Formula  Space group  Functional  Result
Cr3FeIr12  P4/mmm, no. 123  DFT-r2SCAN  ω_p 5.36 eV; RMS Fermi velocity 4.28 ×10⁵ m/s; ρ_0λ product 8.33 ×10⁻¹⁶ Ω m²; smallest intraband plasma frequency 4.43 eV; max. plasma freq. 5.77 eV; ρλ product along the best axis 7.20 ×10⁻¹⁶ Ω m²
Sc12Fe6In  Im-3  DFT-r2SCAN  ω_p 1.64 eV; RMS Fermi velocity 1.49 ×10⁵ m/s; ρ_0λ product 29.7 ×10⁻¹⁶ Ω m²; current spin polarization 13 %